First-principles data

formula & symmetry & system & functional & remark & result \\
\hline
Ta3Nb2WC6 & P-62m & - & GGA-PBE & doubtful: it includes the strain energy of another functional's geometry & TaNbC$_{2}$–TaWC$_{2}$ mixing energy (P$\bar{6}$m2 endmembers as reference) 16.66 meV/atom \\
SnGe$_{2}$SeTe$_{2}$(010) surface & P3m1 & d$_{slab}$ = 8.5 Å & r²SCAN & - & valence band maximum below the vacuum level 4.89 eV \\
Mn2CoNi & P4/mmm & (110) surface, 4.0 Å film & GGA-PBEsol & - & E$_{vac}$ − E$_{F}$ 4.67 eV \\
LaAu$_{2}$Si$_{2}$(100) surface & I4/mmm & d$_{slab}$ = 4.4 Å & GGA-PBE & - & average nearest-neighbor distance 2.652 Å; z$_{max}$ − z$_{min}$ of the slab's atomic positions 2.345 Å; shortest interatomic distance d$_{min}$ 2.530 Å \\